Crystal, Space group, Theory, Result
ZnGa₂O₄ (zinc gallium oxide), "I4̄2d, No. 122", DFT (r2SCAN), cell volume per atom 11.9 A^3/atom
ScTiC₂, "R3̄m, No. 166", DFT (r2SCAN), enthalpy of formation -0.63 eV atom⁻¹
Zn3O2S, Cmc21, hybrid DFT (HSE06), enthalpy of formation -1.30 eV atom⁻¹
HgPd₂Se₃, "P3̄m1, No. 164", DFT (r2SCAN), cell volume per atom 21.2 A^3/atom